DFT results

GGA-PBEsol run on Pb2OPo [P4/nmm] (remark: without LO-TO splitting) finished: highest optical phonon frequency at Γ = 363 cm⁻¹
GGA-PBEsol run on MgFeSn [P4/nmm], magnetic configuration: parallel finished: length of lattice vector a = 4.075 Å, lattice constant c = 6.615 Å, theoretical density = 6.013 g/cc, average nearest-neighbor distance = 2.724 Å
r²SCAN run on Co2FeAl4 [I4mm] finished: magnetic moment = 0.50 μB/atom
HSE run on NiGeF4 [Pmn21] finished: magnetic moment = 0.33 μB/atom
MACE-MPA-0 (machine-learned potential) run on Mn2Ag [I4/mmm] (remark: not the ground state) finished: second-order elastic constant C44 = 66.18 GPa, isotropic Poisson ratio (VRH) = 0.313, longitudinal sound velocity vl (polycrystalline) = 3.899 km/s, vt (polycrystal) = 2.034 km/s, Debye temperature ΘD from the average sound velocity = 276.5 K
PET-OMat-S (machine-learned potential) run on Cr4ZnGa [P4/nmm] (remark: not the ground state; without LO-TO splitting) finished: highest optical phonon frequency at Γ = 291 cm⁻¹
r²SCAN run on TiCo2IrSi5 [P3m1], biaxial ε∥ = +1%, (0001) plane finished: volume per atom = 14.1 Å^3/atom
PBEsol+DMFT run on Rh5PtNi4 [P3m1], -3.6% [0001] uniaxial strain finished: long-time d-shell moment in the paramagnet (maximum over sites) = 0.305 μ_B, maximum equal-time d-shell moment = 1.314 μ_B, mass enhancement factor = 1.566